[r2SCAN+U] normal spinel manganese gallate, (100) face, terminated by half a layer of Mn over 2 O, from the bulk band edges: electron affinity = 3.2 eV
[r2SCAN+rVV10] SrCaZnSb2 (Cmc21), (010) surface, ending in Sr over Sb, from the bulk band edges: electron affinity = 2.2 eV